Within r2SCAN+rVV10, CdI2-type Te$_{2}$V (-1.5% (0001) biaxial strain) is found to have a magnetization M of 0.45 μB/atom.

Within LDA, Al$_{3}$Co$_{6}$MoTi$_{2}$ (P4/mmm, #123) (remark: doubtful) is found to have a magnetization M of 0.00 μB/atom.

CoCuO$_{4}$ (I4$_{1}$md, #109) was studied in PBEsol, where its magnetization M equals 0.31 μB/atom.

Within TM, double perovskite Ba$_{2}$CuO$_{6}$Os is found to have a magnetization M of 0.20 μB/atom.